- In2CuAgS4 (I-4), evaluated at temperature T = 300 K: DFT (r2SCAN) cubic-to-harmonic force ratio in percent at classical thermal displacements 23, four-phonon percentage of the total scattering rate of heat-carrying phonons 31, coherence contribution to lattice thermal conductivity in percent 4
- Zn3BO7P (Cm), electron transport: HSE06 with spin–orbit coupling (PF/τ)_max (300 K) 2.8 ×10¹⁰ W/(m K² s), (PF/τ)_max (600 K) 7.8 ×10¹⁰ W/(m K² s), (PF/τ)_max (900 K) 14 ×10¹⁰ W/(m K² s)
- ordered Hf0.5Ti0.5O2 (I41md): DFT (r2SCAN) main Raman peak position 619 cm^-1, area percentage of the strongest Raman peak 24, Raman efficiency of the strongest peak 380 ×10⁻⁹ per cm per sr, total Raman scattering efficiency 1600 ×10⁻⁹ per cm per sr, average electronic dielectric constant 5.57
- ZrLa2S5 (Pnma), electron transport: HSE06 with spin–orbit coupling (PF/τ)_max (300 K) 3.3 ×10¹⁰ W/(m K² s), (PF/τ)_max (600 K) 9.7 ×10¹⁰ W/(m K² s), (PF/τ)_max (900 K) 16 ×10¹⁰ W/(m K² s)